Calculated properties

[WC] tetragonal ZrO2: theoretical band gap Eg = 3.94 eV; vs expt.: band gap = 5.8 eV (tetragonal)